Simulation summary

hexagonal Ti3Co2Cu3 [No. 189], gold at the copper position (Au_Cu), 1 in 9; MACE-MPA-0 (machine-learned potential); ΔE_sub -0.6 eV
Sn2Ge7Si7 [Pm], Pb substituting for Sn (next to 3 Ge and 1 Si), 1 in 4; PBEsol+SOC (remark: doubtful: it includes the strain energy of another functional's geometry); ΔE_sub 0.8 eV
tetragonal HfCo8 [No. 139], iridium at the cobalt position (Ir_Co) (next to 10 Co and 2 Hf), 1 in 24; BEEF-vdW (remark: doubtful: it includes the strain energy of another functional's geometry); ΔE_sub -0.3 eV
Ge3Si5C6 [P1], S substituting for C (site 6 of 6), 1 in 12; MACE-MPA-0 (machine-learned potential); ΔE_sub 0.3 eV
tetragonal Ca2RhAgN [No. 123], strontium at the calcium position (Sr_Ca), 1 in 12; r2SCAN; ΔE_sub 0.3 eV
sodalite-type C4A3, yttrium at the calcium position (Y_Ca), 1 in 8; r2SCAN+D3(BJ)-ATM; ΔE_sub 0.9 eV
orthorhombic TiNb3Mo4 [No. 47], tantalum at the niobium position (Ta_Nb) (site 1 of 2), 1 in 12; r2SCAN+SOC (remark: doubtful: it includes the strain energy of another functional's geometry); ΔE_sub -0.1 eV
La6CoTe2 [P31m], Y substituting for La (13-fold site), 1 in 18; r2SCAN (remark: doubtful: the cells may differ in a second way, such as a distortion that only some of them made, so their differences needn't come from the stated change); ΔE_sub 0.3 eV
trigonal Zr4SnSe5Te5 [No. 156], antimony at the tellurium position (Sb_Te) (site 5 of 5), 1 in 15; r2SCAN+D3(BJ); ΔE_sub 1.7 eV
tetragonal La2AuIn8 [No. 123], palladium at the gold position (Pd_Au), 1 in 4; r2SCAN; ΔE_sub -0.8 eV
tetragonal RuNi3Al4 [No. 123], copper at the nickel position (Cu_Ni) (next to 8 Al and 6 Ni), 1 in 12; BEEF-vdW (remark: doubtful: it includes the strain energy of another functional's geometry); ΔE_sub 0.8 eV
monoclinic CuAlSSe [No. 9], arsenic at the sulfur position (As_S), 1 in 10; optB86b-vdW (remark: doubtful: it includes the strain energy of another functional's geometry); ΔE_sub 2.2 eV
rhombohedral LaCu3S3 [No. 148], nitrogen at the sulfur position (N_S), 1 in 12; PBEsol; ΔE_sub 2.7 eV
cubic Sr2Ca6Ir [No. 225], copper at the iridium position (Cu_Ir), 1 in 4; r2SCAN+SOC (remark: doubtful: it includes the strain energy of another functional's geometry); ΔE_sub 1.2 eV
tetragonal ScPd5Te [No. 123], phosphorus at the tellurium position (P_Te), 1 in 4; r2SCAN+SOC (remark: doubtful: it includes the strain energy of another functional's geometry); ΔE_sub -0.5 eV
orthorhombic copper metagermanate, cobalt at the germanium position (Co_Ge), 1 in 6; r2SCAN+rVV10 (remark: not the ground state); ΔE_sub 3.1 eV
rhombohedral In4Ga3Sb7 [No. 146], sulfur at the antimony position (S_Sb) (site 2 of 3), 1 in 14; PET-MAD-S 1.6 (machine-learned potential); ΔE_sub -0.2 eV
cubic AuAl7 [No. 225], germanium at the aluminum position (Ge_Al) (next to 12 Al), 1 in 56; r2SCAN+rVV10; ΔE_sub 0.5 eV
cubic Au7Bi [No. 225], antimony at the bismuth position (Sb_Bi), 1 in 4; r2SCAN+D3(BJ)-ATM+SOC; ΔE_sub -0.4 eV
monoclinic LuBiO4 [No. 15], sulfur at the oxygen position (S_O) (3-fold site), 1 in 16; LAK (remark: doubtful: it includes the strain energy of another functional's geometry); ΔE_sub 3.3 eV
3R-moly disulfide, germanium at the molybdenum position (Ge_Mo), 1 in 16; PBEsol (remark: doubtful: it includes the strain energy of another functional's geometry); ΔE_sub 5.3 eV
tetragonal TlCuS [No. 129], zinc at the copper position (Zn_Cu), 1 in 8; r2SCAN (remark: doubtful: it includes the strain energy of another functional's geometry); ΔE_sub 0.0 eV
tetragonal AgHg2InTe4 [No. 121], lithium at the mercury position (Li_Hg), 1 in 8; HSE06 (remark: doubtful); ΔE_sub -0.6 eV
LaZnSi [P63/mmc], Ge substituting for Si, 1 in 12; r2SCAN+rVV10; ΔE_sub -0.2 eV